Simulation summary

| formula | space group | system | functional | remark | result |
|---|---|---|---|---|---|
| Hf2MnAs2 | Cm | - | LDA | doubtful: it includes the strain energy of another functional's geometry | E_mix (ref. Mn3As2 and Hf3As2, both C2/m) -74.01 meV per atom |
| monoclinic Hf2ZrTiO8 | Pm, No. 6 | - | PBEsol | - | a-axis length 5.336 angstrom; unit cell dimension b 3.401 angstrom; lattice parameter c 7.576 angstrom |
| trigonal Sn3Se2Te | P-3m1, No. 164 | (11-20) slab, film 6.5 angstroms in thickness | r2SCAN | - | electron work function 4.2 eV |
| VMo3N4 | P-3m1 | neutral Mo vacancy (site 1 of 2), 32-atom cell, from the pure elements | r2SCAN | - | defect formation energy 1.8 eV |
| Zr4CAs4 | I4/mmm | - | PBEsol | - | minimum optical phonon frequency ω_min at the Γ point (imaginary modes negative) -57.96 cm-1 |
| monoclinic W2MoSi6 | C2/m, No. 12 | (100) slab, film 7.8 angstroms in thickness | r2SCAN+SOC | - | electron work function 4.6 eV |
| monoclinic Na2TaNbO6 | C2, No. 5 | - | PW91 | doubtful: it includes the strain energy of another functional's geometry | formation enthalpy -2.6 eV per atom |
| CuPt-ordered Ga0.5Al0.5As | R3m, No. 160 | (11-20) slab, film 4.1 angstroms in thickness | PET-OMat-S (machine-learned potential) | - | γ_surf 0.5 J/m^2 |
| Pd3Li3Al2 | Pmm2 | Ag substituting for Pd (site 1 of 2), 1 in 12 | optB86b-vdW | - | density of states within about 0.4 eV of the Fermi energy 0.401 states/eV per atom |
| rhombohedral SnZnSSe | R3m, No. 160 | 2D sheet, 2-layer slab | rVV10 | doubtful | E_vac − E_CBM 4.1 eV |
| wurtzite SnC | P63mc, No. 186 | (10-10) slab, slab thickness 6.1 Å, H-passivated | PW91 | - | IP 4.6 eV |
| monoclinic Ni3Ga2Sb2 | C2/m, No. 12 | (110) slab, film 3.6 angstroms in thickness | PBE | - | mean nearest-neighbour (NN) spacing 2.369 angstrom; vertical distance between the film's topmost and bottommost nuclei 2.898 angstrom; minimum nearest-neighbour distance 2.320 angstrom |
| HfNb2VO8 | P2/m | - | PET-OMat-S (machine-learned potential) | - | compression modulus 177 GPa |
| In6Se3Te2S | Cm | - | PBE+D3(BJ) | - | average bond length from S to its 3 closest atoms 2.538 angstrom; average bond length from Te to its 3 closest atoms 2.831 angstrom |
| In2Ga2TeSe3 | - | 2D sheet | r2SCAN | doubtful | IP 5.8 eV |
| GaAlSb2 | R3m | Cd substituting for Ga, 1 in 7 | TPSS | doubtful: it includes the strain energy of another functional's geometry | substitutional energy 0.8 eV |